{"compound": "AgZnF6", "space_group": "P-31c", "method": "r²SCAN", "phonon free energy at 50 K [meV atom⁻¹]": 48, "phonon free energy at 100 K [meV atom⁻¹]": 46, "phonon free energy at 200 K [meV atom⁻¹]": 33, "phonon free energy at 298 K [meV atom⁻¹]": 11, "phonon free energy at 600 K [meV atom⁻¹]": -95, "phonon free energy at 1000 K [meV atom⁻¹]": -294}
{"compound": "Cs3PaS6Sr2", "space_group": "C2/m", "method": "r2SCAN+rVV10", "phonon free energy at 50 K [meV atom⁻¹]": 26, "phonon free energy at 100 K [meV atom⁻¹]": 20, "phonon free energy at 200 K [meV atom⁻¹]": -3, "phonon free energy at 298 K [meV atom⁻¹]": -38, "phonon free energy at 600 K [meV atom⁻¹]": -189, "phonon free energy at 1000 K [meV atom⁻¹]": -448}
{"compound": "Na2CdTeS", "space_group": "P3m1", "method": "r2SCAN+rVV10", "phonon free energy at 50 K [meV atom⁻¹]": 25, "phonon free energy at 100 K [meV atom⁻¹]": 20, "phonon free energy at 200 K [meV atom⁻¹]": -4, "phonon free energy at 298 K [meV atom⁻¹]": -39, "phonon free energy at 600 K [meV atom⁻¹]": -190, "phonon free energy at 1000 K [meV atom⁻¹]": -450}
{"compound": "FeGeLa2O6", "space_group": "P-1", "method": "r2SCAN+U", "phonon free energy at 50 K [meV atom⁻¹]": 58, "phonon free energy at 100 K [meV atom⁻¹]": 56, "phonon free energy at 200 K [meV atom⁻¹]": 45, "phonon free energy at 298 K [meV atom⁻¹]": 26, "phonon free energy at 600 K [meV atom⁻¹]": -70, "phonon free energy at 1000 K [meV atom⁻¹]": -253}
{"compound": "C4H4CoN2O6V2", "space_group": "C2/c", "method": "r2SCAN+rVV10", "phonon free energy at 50 K [meV atom⁻¹]": 149, "phonon free energy at 100 K [meV atom⁻¹]": 148, "phonon free energy at 200 K [meV atom⁻¹]": 141, "phonon free energy at 298 K [meV atom⁻¹]": 130, "phonon free energy at 600 K [meV atom⁻¹]": 70, "phonon free energy at 1000 K [meV atom⁻¹]": -54}
{"compound": "SiTe2 (silicon ditelluride)", "space_group": "Ibam", "method": "r2SCAN+rVV10", "phonon free energy at 50 K [meV atom⁻¹]": 30, "phonon free energy at 100 K [meV atom⁻¹]": 22, "phonon free energy at 200 K [meV atom⁻¹]": -5, "phonon free energy at 298 K [meV atom⁻¹]": -42, "phonon free energy at 600 K [meV atom⁻¹]": -198, "phonon free energy at 1000 K [meV atom⁻¹]": -463}
{"compound": "zircon lutetium orthovanadate", "method": "r²SCAN", "phonon free energy at 50 K [meV atom⁻¹]": 72, "phonon free energy at 100 K [meV atom⁻¹]": 70, "phonon free energy at 200 K [meV atom⁻¹]": 60, "phonon free energy at 298 K [meV atom⁻¹]": 43, "phonon free energy at 600 K [meV atom⁻¹]": -45, "phonon free energy at 1000 K [meV atom⁻¹]": -216}
{"compound": "YF3 (yttrium fluoride)", "space_group": "P-3c1", "method": "r²SCAN", "phonon free energy at 50 K [meV atom⁻¹]": 51, "phonon free energy at 100 K [meV atom⁻¹]": 49, "phonon free energy at 200 K [meV atom⁻¹]": 38, "phonon free energy at 298 K [meV atom⁻¹]": 19, "phonon free energy at 600 K [meV atom⁻¹]": -81, "phonon free energy at 1000 K [meV atom⁻¹]": -270}
{"compound": "AlSc2", "space_group": "P63/mmc", "method": "r²SCAN", "phonon free energy at 50 K [meV atom⁻¹]": 35, "phonon free energy at 100 K [meV atom⁻¹]": 33, "phonon free energy at 200 K [meV atom⁻¹]": 17, "phonon free energy at 298 K [meV atom⁻¹]": -9, "phonon free energy at 600 K [meV atom⁻¹]": -131, "phonon free energy at 1000 K [meV atom⁻¹]": -353}
{"compound": "NbO5Ta", "space_group": "Cc", "method": "r²SCAN", "phonon free energy at 50 K [meV atom⁻¹]": 69, "phonon free energy at 100 K [meV atom⁻¹]": 68, "phonon free energy at 200 K [meV atom⁻¹]": 58, "phonon free energy at 298 K [meV atom⁻¹]": 41, "phonon free energy at 600 K [meV atom⁻¹]": -47, "phonon free energy at 1000 K [meV atom⁻¹]": -218}
{"compound": "Al2O6SrTe", "space_group": "C2/c", "method": "r²SCAN", "phonon free energy at 50 K [meV atom⁻¹]": 74, "phonon free energy at 100 K [meV atom⁻¹]": 72, "phonon free energy at 200 K [meV atom⁻¹]": 63, "phonon free energy at 298 K [meV atom⁻¹]": 48, "phonon free energy at 600 K [meV atom⁻¹]": -35, "phonon free energy at 1000 K [meV atom⁻¹]": -199}
{"compound": "Ba3MnO9Ru2", "space_group": "P-3m1", "method": "r2SCAN+U", "phonon free energy at 50 K [meV atom⁻¹]": 55, "phonon free energy at 100 K [meV atom⁻¹]": 53, "phonon free energy at 200 K [meV atom⁻¹]": 41, "phonon free energy at 298 K [meV atom⁻¹]": 21, "phonon free energy at 600 K [meV atom⁻¹]": -79, "phonon free energy at 1000 K [meV atom⁻¹]": -268}
{"compound": "Sr2CaWO6", "space_group": "P21/c", "method": "r²SCAN", "phonon free energy at 50 K [meV atom⁻¹]": 58, "phonon free energy at 100 K [meV atom⁻¹]": 56, "phonon free energy at 200 K [meV atom⁻¹]": 45, "phonon free energy at 298 K [meV atom⁻¹]": 25, "phonon free energy at 600 K [meV atom⁻¹]": -73, "phonon free energy at 1000 K [meV atom⁻¹]": -259}
{"compound": "K2NaAlP2", "space_group": "Ibam", "method": "r2SCAN+rVV10", "phonon free energy at 50 K [meV atom⁻¹]": 35, "phonon free energy at 100 K [meV atom⁻¹]": 32, "phonon free energy at 200 K [meV atom⁻¹]": 15, "phonon free energy at 298 K [meV atom⁻¹]": -13, "phonon free energy at 600 K [meV atom⁻¹]": -139, "phonon free energy at 1000 K [meV atom⁻¹]": -365}
{"compound": "SrMg2MoN4", "space_group": "Pmn21", "method": "r²SCAN", "phonon free energy at 50 K [meV atom⁻¹]": 71, "phonon free energy at 100 K [meV atom⁻¹]": 70, "phonon free energy at 200 K [meV atom⁻¹]": 61, "phonon free energy at 298 K [meV atom⁻¹]": 46, "phonon free energy at 600 K [meV atom⁻¹]": -37, "phonon free energy at 1000 K [meV atom⁻¹]": -201}
{"compound": "Al2Ba2CaP4", "space_group": "C2/m", "method": "r2SCAN+rVV10", "phonon free energy at 50 K [meV atom⁻¹]": 39, "phonon free energy at 100 K [meV atom⁻¹]": 35, "phonon free energy at 200 K [meV atom⁻¹]": 19, "phonon free energy at 298 K [meV atom⁻¹]": -7, "phonon free energy at 600 K [meV atom⁻¹]": -128, "phonon free energy at 1000 K [meV atom⁻¹]": -348}
{"compound": "CuSScSe", "space_group": "C2/m", "method": "r²SCAN", "phonon free energy at 50 K [meV atom⁻¹]": 33, "phonon free energy at 100 K [meV atom⁻¹]": 30, "phonon free energy at 200 K [meV atom⁻¹]": 12, "phonon free energy at 298 K [meV atom⁻¹]": -16, "phonon free energy at 600 K [meV atom⁻¹]": -145, "phonon free energy at 1000 K [meV atom⁻¹]": -375}
{"compound": "I2O7Ti", "space_group": "Cmc21", "method": "r2SCAN+rVV10", "phonon free energy at 50 K [meV atom⁻¹]": 67, "phonon free energy at 100 K [meV atom⁻¹]": 65, "phonon free energy at 200 K [meV atom⁻¹]": 54, "phonon free energy at 298 K [meV atom⁻¹]": 36, "phonon free energy at 600 K [meV atom⁻¹]": -55, "phonon free energy at 1000 K [meV atom⁻¹]": -231}
{"compound": "Hf6N", "space_group": "P-31m", "method": "r²SCAN", "phonon free energy at 50 K [meV atom⁻¹]": 31, "phonon free energy at 100 K [meV atom⁻¹]": 26, "phonon free energy at 200 K [meV atom⁻¹]": 5, "phonon free energy at 298 K [meV atom⁻¹]": -27, "phonon free energy at 600 K [meV atom⁻¹]": -169, "phonon free energy at 1000 K [meV atom⁻¹]": -415}
{"compound": "HfIn2O5", "space_group": "Pnma", "method": "r²SCAN", "phonon free energy at 50 K [meV atom⁻¹]": 60, "phonon free energy at 100 K [meV atom⁻¹]": 58, "phonon free energy at 200 K [meV atom⁻¹]": 46, "phonon free energy at 298 K [meV atom⁻¹]": 27, "phonon free energy at 600 K [meV atom⁻¹]": -69, "phonon free energy at 1000 K [meV atom⁻¹]": -253}
{"compound": "thiospinel CuS4Zr2", "method": "r²SCAN", "phonon free energy at 50 K [meV atom⁻¹]": 39, "phonon free energy at 100 K [meV atom⁻¹]": 36, "phonon free energy at 200 K [meV atom⁻¹]": 21, "phonon free energy at 298 K [meV atom⁻¹]": -5, "phonon free energy at 600 K [meV atom⁻¹]": -124, "phonon free energy at 1000 K [meV atom⁻¹]": -341}
{"compound": "F5MgNi", "space_group": "P21/c", "method": "r2SCAN+U", "phonon free energy at 50 K [meV atom⁻¹]": 59, "phonon free energy at 100 K [meV atom⁻¹]": 58, "phonon free energy at 200 K [meV atom⁻¹]": 48, "phonon free energy at 298 K [meV atom⁻¹]": 31, "phonon free energy at 600 K [meV atom⁻¹]": -61, "phonon free energy at 1000 K [meV atom⁻¹]": -238}
{"compound": "Ca(SCN)2 (calcium thiocyanate)", "space_group": "C2/c", "method": "r²SCAN", "phonon free energy at 50 K [meV atom⁻¹]": 87, "phonon free energy at 100 K [meV atom⁻¹]": 84, "phonon free energy at 200 K [meV atom⁻¹]": 71, "phonon free energy at 298 K [meV atom⁻¹]": 51, "phonon free energy at 600 K [meV atom⁻¹]": -47, "phonon free energy at 1000 K [meV atom⁻¹]": -228}
{"compound": "ordered Ba0.75Sr0.25MgF4", "space_group": "Cm", "method": "r²SCAN", "phonon free energy at 50 K [meV atom⁻¹]": 47, "phonon free energy at 100 K [meV atom⁻¹]": 45, "phonon free energy at 200 K [meV atom⁻¹]": 31, "phonon free energy at 298 K [meV atom⁻¹]": 9, "phonon free energy at 600 K [meV atom⁻¹]": -100, "phonon free energy at 1000 K [meV atom⁻¹]": -302}